First-principles data

r²SCAN gives monoclinic CaSbO₂Cl (space group P2₁/m) (ε_biax = -2% in the (001) plane) an atomic volume of 19 Å³ per atom.
HSE06 predicts that Al4Ga2SbAs5 (space group R3) has a ρ of 4.302 g/cm^3, a mean nearest-neighbour distance of 2.477 Å, an a of 7.040 Å, a c-axis lattice parameter of 20.07 Å, an average distance between Sb and its 4 nearest neighbours of 2.616 Å and an average distance between As and its 4 nearest neighbours of 2.473 Å.
HSE06 gives tetragonal Mo-Cu-Al compound MoCuAl (space group I4mm) a calculated band-gap energy of 0.0 eV.
N12 predicts that tetragonal Ag₂ZnSiO₄ (space group I4̄2m) has a formation energy from the elements of -1.4 eV/atom.
PBEsol predicts that orthorhombic Pd-Sn compound Pd₃Sn (space group Pmmn) (lattice fixed to that of Ag₃Sn) has a lowest q = 0 optical phonon frequency ν_opt (minus sign if imaginary) of 41.23 1/cm.
PBEsol+SOC predicts that monoclinic MoTlOCl₄ (space group C2) has a magnetic moment per atom of 0.1 μB/atom.
GW (G₀W₀@HSE06) gives monoclinic Ge₂BiSbSe₅ (space group Cm) (under uniaxial strain of +0.5% in the [100] direction) a calculated min. direct gap of 0.575 eV.
SevenNet-l3i5 (machine-learned potential) predicts that Mn2W (space group C2/m) (remark: without LO-TO splitting) has an ω_max(Γ) of 325 1/cm.
PET-MAD-S 1.6 (machine-learned potential) gives tetragonal Sr-La-Hg compound SrLa₂Hg₃ (space group P4/mmm) (shear strain of +4.5% between the [100] and [001] directions) a ΔE vs. the undeformed cell of 4.383 meV/atom and a shear stress τ of 0.992 GPa.
SevenNet-0 (machine-learned potential) predicts that tetragonal SrO (strontium oxide) (space group P4₂/mnm) has a lowest q = 0 optical phonon frequency ν_opt (minus sign if imaginary) of 68.40 1/cm.
PBEsol predicts that tetragonal Ti-Rh-Li compound TiRh₂Li (space group P4/mmm) (lattice fixed to that of TiRh₂Zn) has a basal-plane resistivity scaling figure of merit (ρ0λ) of 11.48 10⁻¹⁶ Ω m².
MACE-MPA-0 (machine-learned potential) gives orthorhombic niobium hafnium carbide (NbHf₃C₄) (space group Pmmm) a Voigt–Reuss–Hill shear modulus of 200.8 GPa, a Hill Young's modulus EH of 490.8 GPa, a Poisson's ratio (Hill) of 0.222, a speed of sound (longitudinal, polycrystalline) of 7.006 km s⁻¹, a transverse elastic wave velocity in the polycrystal of 4.189 km s⁻¹ and a ΘD (elastic) of 598.4 K.
HSE06 gives rhombohedral AlB₃As₄ (space group R3m) (P = 5 GPa) a calculated band-gap energy of 0.6 eV.
r²SCAN predicts that MgTiGa2 (space group P4/mmm) (remark: without LO-TO splitting) has an ω_max(Γ) of 328 1/cm.
WC gives cubic barium aluminum fluoride (BaAlF₆) (space group Fm3̄m) a formation energy from the elements of -3.1 eV/atom.
r²SCAN gives monoclinic strontium calcium nickel silicide (Sr₂CaNi₃Si₆) (space group C2/m) an a of 6.741 Å, a unit-cell edge length b of 11.68 Å, a c-axis lattice parameter of 6.058 Å, a ρ of 4.200 g/cm^3, a mean nearest-neighbour distance of 2.526 Å and a cell angle beta (conventional cell) of 111.8 degrees.